Simulation summary

Formula	System	Theory	Remark	A_iso(⁷⁵As) [MHz]	Axial hyperfine interaction parameter b for ⁷⁵As (where A∥ = a + 2b) [MHz]
GaAs	V_Ga-Si_Ga complex, charge -1, spin 1/2, about C1 symmetry, nucleus: As with 3 Ga at 2.42 to 2.46 Å, 3.6 Å from the atom with the most spin	HSE	the isotropic part lacks core polarization; in a test radical the isotropic part was over 25% off the all-electron value	201	30.8